Simulation summary

r²SCAN+rVV10 gives cesium silver chloride (Cs<sub>4</sub>AgCl<sub>3</sub>) [P4/mmm] an average volume per atom of 35.7 Å³/atom.
r²SCAN+U predicts that potassium barium cobalt fluoride (KBaCoF<sub>6</sub>) [F-43m] has an average volume per atom of 14.3 Å³/atom.